| Compound | Symmetry | Functional | Remark | Calculated E_gap [eV] |
|---|---|---|---|---|
| cadmium gallium tin phosphide (CdGa3SnP5) | #1 | HSE06 | - | 2.0 |
| indium gallium oxide (In2Ga3O7) | #166 | r2SCAN | - | 0.3 |
| CsScO2 | Cmce | HSE06 | - | 5.0 |
| bismuth tin telluride (Bi2SnTe4) | #166 | r²SCAN+rVV10 | without spin-orbit coupling | 0.7 |